Task: estimate the harmonic transition-state theory on RPBE//rev-vdW-DF2 result for Cl elimination from Mo((CH<sub>3</sub>)<sub>3</sub>CN)2Cl<sub>2</sub>* to Mo((CH<sub>3</sub>)<sub>3</sub>CN)2Cl* + Cl* on the H-covered (11.4 per nm²) (110) face of molybdenum (in-plane cell area 1.75 nm²) (remark: the barrier may be too high, as the path starts above the reactants' lowest state; may be too fast, as any rise to the separated fragments isn't counted).
Answer: log10 of the forward rate constant in s⁻¹ (200 °C) 6.3, log10 of the forward rate constant in s⁻¹ (300 °C) 7.4, log10 of the forward rate constant in s⁻¹ (400 °C) 8.2 and log10 of the reaction probability per collision from the gas (300 °C, if the layer doesn't block it) -6.3

Q: What does harmonic transition-state theory on optB88-vdW//rev-vdW-DF2 give for the Langmuir–Hinshelwood step RuF5* + Zn* → RuF4* + ZnF* on the (0001) surface of Ru precovered with 15.7 Zn per nm² (supercell area of 1.02 nm²) (remark: the same calculation in rev-vdW-DF2 missed its lab check on clean surfaces' barriers; an adsorbed state may be short-lived; it may split as it lands; the barrier may be too low, as DFT didn't follow the whole path; no saddle, as the path falls straight to the products; may be too fast, as any rise to the separated fragments isn't counted)?
A: The log10 of the forward rate constant in s⁻¹ (200 °C, per site at unit coverages) is 12.1, the log10 of the forward rate constant in s⁻¹ (300 °C, per site at unit coverages) is 12.1 and the log10 of the forward rate constant in s⁻¹ (400 °C, per site at unit coverages) is 12.1.

Task: estimate the harmonic transition-state theory on rev-vdW-DF2 result for the dissociation of adsorbed Rh(CH<sub>2</sub>CHCH<sub>2</sub>)(CO)<sub>2</sub> to adsorbed Rh(CO)<sub>2</sub> and CH<sub>2</sub>CHCH<sub>2</sub> on the Rh(211) surface with CO preadsorbed at a coverage of 7.5 nm⁻² (in-plane cell area 1.07 nm²) (remark: this method missed its lab check on clean surfaces' barriers; the layer rearranges into a higher form than its reference, and a lower one may exist; may be too fast, as any rise to the separated fragments isn't counted).
Answer: log10 of the forward rate constant in s⁻¹ (200 °C) 4.8, log10 of the forward rate constant in s⁻¹ (300 °C) 6.3, log10 of the forward rate constant in s⁻¹ (400 °C) 7.3 and log10 of the reaction probability per collision from the gas (300 °C, if the layer doesn't block it) 0.0

Q: What does harmonic transition-state theory on r²SCAN+rVV10//rev-vdW-DF2 give for the reaction (Cp)* → CHCHCHCHCH* on Co/Si-terminated CoSi2(110) (remark: the same calculation in rev-vdW-DF2 missed its lab check on barriers)?
A: The log10 of the forward rate constant in s⁻¹ (200 °C) is 6.9, the log10 of the forward rate constant in s⁻¹ (300 °C) is 8.2, the log10 of the forward rate constant in s⁻¹ (400 °C) is 9.0 and the log10 of the backward rate constant in s⁻¹ (300 °C) is 6.1.

Task: estimate the harmonic transition-state theory on optB88-vdW//rev-vdW-DF2 result for the reaction Ir(cod)(Cp)* → Ir(cyclo[CCHCHCHCH])(cod)* + H* on Ir(211) precovered with 5.5 H per nm² (1.82 nm² cell, cod: 1,5-cyclooctadiene) (remark: the same calculation in rev-vdW-DF2 missed its lab check on clean surfaces' barriers; an adsorbate's ring lies on the surface, and has nearly left its metal; the barrier may be far too high, as the path may not begin at the reactant's lowest pose; may be too fast, as any rise to the separated fragments isn't counted).
Answer: log10 of the forward rate constant in s⁻¹ (200 °C) 7.9, log10 of the forward rate constant in s⁻¹ (300 °C) 8.7 and log10 of the forward rate constant in s⁻¹ (400 °C) 9.3

Task: estimate the harmonic transition-state theory on r²SCAN+rVV10//rev-vdW-DF2 result for the cyclo[CH(SiI<sub>3</sub>)CHCHCHCH](ad) → C5H5(ad) + SiI<sub>3</sub>(ad) step on the Si termination of hexagonal MoSi<sub>2</sub>(10-11) (remark: the same calculation in rev-vdW-DF2 missed its lab check on barriers).
Answer: log10 of the forward rate constant in s⁻¹ (200 °C) -1.9, log10 of the forward rate constant in s⁻¹ (300 °C) 0.9, log10 of the forward rate constant in s⁻¹ (400 °C) 2.9 and log10 of the reaction probability per collision from the gas (300 °C) -3.7

Q: What does harmonic transition-state theory on optB88-vdW//rev-vdW-DF2 give for the reaction Ru(tmm)(CO)3* → Ru(CH2C(CH)CH2)(CO)3* + H* on Al-terminated RuAl(100) precovered with 3.1 CH3CH(CH2)CH3 per nm² (1.61 nm² cell, tmm: trimethylenemethane) (remark: the same calculation in rev-vdW-DF2 missed its lab check on clean surfaces' barriers; may be too fast, as any rise to the separated fragments isn't counted)?
A: The log10 of the forward rate constant in s⁻¹ (200 °C) is -0.7, the log10 of the forward rate constant in s⁻¹ (300 °C) is 1.6, the log10 of the forward rate constant in s⁻¹ (400 °C) is 3.2 and the log10 of the reaction probability per collision from the gas (300 °C, if the layer doesn't block it) is -4.8.